According to r²SCAN, NiCo5Fe2 (I4/mmm) has a cell volume per atom of 11.0 Å³/atom.

According to HISS, COSe (R3m) (at 1 GPa) has a calculated minimum direct energy gap of 5.638 eV and a harmonic mean of the directional hole effective masses of 1.932 m₀.

At the GFN1-xTB (tight binding) level, InB6As7 (R3) shows a vt (polycrystal) of 3.922 km s⁻¹ and a Debye temperature (elastic) of 530.6 K.

At the r2SCAN+rVV10 level, Hg3MnSe4 (P-43m) (+0.5% biaxial strain in the (111) plane) shows a magnetic moment per atom of 0.62 Bohr magnetons per atom.